DFT results

non-crystalline Ga-Zn oxide of metal composition Ga:Zn = 5:1, Ga atom (bonded to 4 O; 3.28 Å from the defect) at interstitial H (charge -1; as H on metal; nearest metals Ga at 1.6 Å, Ga at 1.6 Å, Ga at 2.9 Å, Ga at 3.0 Å and Ga at 3.3 Å) by HSE06 on r2SCAN geometries (remark: such values missed their lab check; a learned potential made the glass; usually not the lowest form at this charge) → ⁷¹Ga quadrupole coupling C_Q (eQV_zz/h) 9.8 MHz
amorphous In-Ga oxide (In:Ga = 1:2), Ga atom (neighbours O at 1.82, 1.86 and 1.86 Å; H at 1.61 Å; nearest metal Ga at 3.02 Å; 1.61 Å from the defect) at an O vacancy holding one H (charge -1; as H on metal; the missing O was bonded to 3 Ga; nearest metals Ga at 1.9 Å, Ga at 2.1 Å, Ga at 2.4 Å, Ga at 2.7 Å and Ga at 3.4 Å) by HSE06 on r2SCAN geometries (remark: such values missed their lab check; a learned potential made the glass; it may ionize in a larger cell; metals trap two of the electrons, and in HSE06 such forms are almost never as stable as charge +1) → ⁷¹Ga quadrupole coupling C_Q (eQV_zz/h) 12.7 MHz, quadrupolar asymmetry 0.78
non-crystalline In-Ga oxide of metal composition In:Ga = 1:5, Ga atom (bonded to 5 O; 3.92 Å from the defect) at an O vacancy holding one H (charge -1; as H on metal; the missing O was bonded to 1 In and 2 Ga; nearest metals Ga at 1.4 Å, Ga at 1.6 Å, In at 2.4 Å, Ga at 2.8 Å and Ga at 3.4 Å) by LAK on r2SCAN geometries (remark: such values missed their lab check; a learned potential made the glass; metals trap two of the electrons, and in HSE06 such forms are almost never as stable as charge +1; the sign means little, as η is near 1) → ⁷¹Ga quadrupole coupling C_Q (eQV_zz/h) -10.5 MHz
amorphous 1:2:1 indium-gallium-zinc oxide, Ga atom (bonded to 5 O; 2.60 Å from the defect) at an O vacancy (charge +2; the missing O was bonded to 1 In and 3 Ga; nearest metals In at 2.0 Å, Ga at 2.3 Å, Ga at 2.3 Å, Ga at 2.6 Å and Ga at 3.4 Å) by HSE06 on r2SCAN geometries (remark: such values missed their lab check; a learned potential made the glass; includes a lasting rearrangement of the glass) → ⁷¹Ga quadrupole coupling C_Q (eQV_zz/h) 19.6 MHz
amorphous In-Ga-Zn oxide (In:Ga:Zn = 1:4:1), Ga atom (bonded to 4 O; 3.40 Å from the defect) at interstitial H (charge -1; as H on metal; nearest metals Ga at 1.7 Å, Ga at 1.8 Å, Ga at 2.6 Å, Zn at 2.7 Å and In at 3.1 Å) by LAK on r2SCAN geometries (remark: such values missed their lab check; a learned potential made the glass; usually not the lowest form at this charge; the sign means little, as η is near 1) → ⁷¹Ga quadrupole coupling C_Q (eQV_zz/h) -4.3 MHz
non-crystalline Ga-Zn oxide of metal composition Ga:Zn = 2:1, Ga atom (bonded to 5 O; 3.87 Å from the defect) at an O vacancy with one H 3.0 Å away (charge -1; as H on metal; the missing O was bonded to 2 Ga and 2 Zn; the metals nearest to the vacant site are Ga at 1.1 Å, Ga at 1.7 Å, Zn at 2.5 Å, Ga at 3.2 Å and Zn at 3.4 Å) by r2SCAN (remark: such values missed their lab check; a learned potential made the glass; metals trap two of the electrons; includes a lasting rearrangement of the glass; the sign means little, as η is near 1) → ⁷¹Ga quadrupole coupling C_Q (eQV_zz/h) 4.7 MHz, quadrupolar asymmetry 0.98
amorphous 3:2:1 indium-gallium-zinc oxide, Ga atom (bonded to 4 O; 3.05 Å from the defect) at an O vacancy (charge 0; the missing O was bonded to 2 In and 1 Ga; nearest metals In at 1.7 Å, In at 1.9 Å, Ga at 2.6 Å, Ga at 3.1 Å and Ga at 3.4 Å) by HSE06 on r2SCAN geometries (remark: such values missed their lab check; a learned potential made the glass) → ⁷¹Ga quadrupole coupling C_Q (eQV_zz/h) -21.5 MHz
amorphous 3:1:1 indium-gallium-zinc oxide, Ga atom (bonded to 4 O; 3.30 Å from the defect) at an O vacancy (charge +2; the missing O was bonded to 1 In, 1 Ga and 1 Zn; nearest metals In at 2.1 Å, Ga at 2.1 Å, Zn at 2.4 Å, In at 3.2 Å and Ga at 3.3 Å) by LAK on r2SCAN geometries (remark: such values missed their lab check; a learned potential made the glass) → ⁷¹Ga quadrupole coupling C_Q (eQV_zz/h) 14.7 MHz
amorphous In-Ga-Zn oxide (In:Ga:Zn = 2:3:1), Ga atom (neighbours O at 1.81, 1.83, 1.87 and 1.88 Å; nearest metal In at 2.93 Å; 3.88 Å from the defect) at interstitial H (charge +1; as a hydroxyl; nearest metals Ga at 2.3 Å, Ga at 2.6 Å, In at 2.6 Å, In at 3.0 Å and Ga at 3.0 Å) by LAK on r2SCAN geometries (remark: such values missed their lab check; a learned potential made the glass) → ⁷¹Ga quadrupole coupling C_Q (eQV_zz/h) -23.5 MHz, quadrupolar asymmetry 0.46
non-crystalline In-Ga oxide of metal composition In:Ga = 1:1, Ga atom (bonded to 5 O; 3.74 Å from the defect) at an O vacancy (charge +2; the missing O was bonded to 3 Ga; nearest metals Ga at 2.0 Å, Ga at 2.2 Å, Ga at 2.3 Å, Ga at 3.2 Å and In at 3.5 Å) by HSE06 on r2SCAN geometries (remark: such values missed their lab check; a learned potential made the glass; the sign means little, as η is near 1) → ⁷¹Ga quadrupole coupling C_Q (eQV_zz/h) 21.3 MHz
amorphous 4:1:1 indium-gallium-zinc oxide, Ga atom (with a share of the trapped electrons; neighbours O at 1.86, 1.88 and 2.00 Å; nearest metal Zn at 2.44 Å; 4.07 Å from the defect) at interstitial H (charge -1; as a hydroxyl; nearest metals Zn at 2.4 Å, In at 2.7 Å, In at 3.1 Å, Ga at 3.1 Å and Ga at 3.2 Å) by r2SCAN (remark: such values missed their lab check; a learned potential made the glass; it may ionize in a larger cell; metals trap two of the electrons, and in HSE06 such forms are almost never as stable as charge +1; includes a lasting rearrangement of the glass) → ⁷¹Ga quadrupole coupling C_Q (eQV_zz/h) 21.6 MHz, quadrupolar asymmetry 0.34
amorphous 5:1:3 indium-gallium-zinc oxide, Ga atom (bonded to 5 O; 3.73 Å from the defect) at interstitial H (charge +1; as a hydroxyl; nearest metals In at 2.6 Å, In at 2.6 Å, In at 2.7 Å, In at 2.7 Å and In at 2.8 Å) by HSE06 on r2SCAN geometries (remark: such values missed their lab check; a learned potential made the glass; the sign means little, as η is near 1) → ⁷¹Ga quadrupole coupling C_Q (eQV_zz/h) 10.3 MHz
non-crystalline In-Ga oxide of metal composition In:Ga = 2:1, Ga atom (bonded to 6 O; to 5 O without the defect; 3.81 Å from the defect) at interstitial H (charge -1; as H on metal; nearest metals In at 1.7 Å, Ga at 2.6 Å, In at 2.8 Å, In at 3.0 Å and In at 3.4 Å) by r2SCAN (remark: such values missed their lab check; a learned potential made the glass; usually not the lowest form at this charge; includes a lasting rearrangement of the glass) → ⁷¹Ga quadrupole coupling C_Q (eQV_zz/h) -22.4 MHz, quadrupolar asymmetry 0.66
amorphous Ga2O3, Ga atom (bonded to 4 O at 1.77 to 1.87 Å), no defects, quench #8 by r2SCAN (remark: such values missed their lab check; a learned potential made the glass) → ⁷¹Ga quadrupole coupling C_Q (eQV_zz/h) 22.0 MHz, quadrupolar asymmetry 0.50
amorphous 1:3:2 indium-gallium-zinc oxide, Ga atom (with a share of the trapped electrons; neighbours O at 1.88, 1.88 and 1.90 Å; nearest metal Zn at 2.49 Å; 1.61 Å from the defect) at an O vacancy with one H 3.6 Å away (charge -1; as H on metal; the missing O was bonded to 1 Ga and 3 Zn; the metals nearest to the vacant site are Zn at 1.2 Å, Ga at 1.6 Å, Zn at 2.4 Å, Ga at 3.0 Å and Ga at 3.5 Å) by HSE06 on r2SCAN geometries (remark: such values missed their lab check; a learned potential made the glass; metals trap two of the electrons, and in HSE06 such forms are almost never as stable as charge +1; the sign means little, as η is near 1) → ⁷¹Ga quadrupole coupling C_Q (eQV_zz/h) 17.9 MHz, quadrupolar asymmetry 0.87
InGaZnO4 in a low-density amorphous state at 5.24 g/cm³, Ga atom (with a share of the trapped electrons; neighbours O at 1.85, 1.93 and 1.98 Å; nearest metal Ga at 2.55 Å; 1.46 Å from the defect) at an O vacancy (charge 0; the missing O was bonded to 2 Ga and 1 Zn; nearest metals Ga at 1.3 Å, Ga at 1.5 Å, Zn at 3.1 Å, Ga at 3.9 Å and In at 3.9 Å) by r2SCAN (remark: such values missed their lab check; a learned potential made the glass) → ⁷¹Ga quadrupole coupling C_Q (eQV_zz/h) -26.6 MHz, quadrupolar asymmetry 0.65
amorphous 1:3:6 indium-gallium-zinc oxide, Ga atom (bonded to 5 O; 3.46 Å from the defect) at an O vacancy holding one H (charge +1; as H on metal; the missing O was bonded to 4 Zn; nearest metals Zn at 1.8 Å, Zn at 2.1 Å, Zn at 2.7 Å, Zn at 2.8 Å and Ga at 3.5 Å) by LAK on r2SCAN geometries (remark: such values missed their lab check; a learned potential made the glass) → ⁷¹Ga quadrupole coupling C_Q (eQV_zz/h) 8.3 MHz
non-crystalline Ga-Zn oxide of metal composition Ga:Zn = 1:2, Ga atom (bonded to 4 O; 3.57 Å from the defect) at interstitial H (charge -1; as a hydroxyl; nearest metals Zn at 2.3 Å, Zn at 2.4 Å, Zn at 2.4 Å, Zn at 2.7 Å and Ga at 2.9 Å) by r2SCAN (remark: such values missed their lab check; a learned potential made the glass; it may ionize in a larger cell; metals trap two of the electrons, and in HSE06 such forms are almost never as stable as charge +1; includes a lasting rearrangement of the glass) → ⁷¹Ga quadrupole coupling C_Q (eQV_zz/h) 8.4 MHz, quadrupolar asymmetry 0.72